DFT results

[r²SCAN+rVV10] W10Sb3Se17 (space group Pm): bulk modulus K = 47 GPa
[r²SCAN] hafnium dodecaboride (space group Fm-3m): bulk modulus K = 242 GPa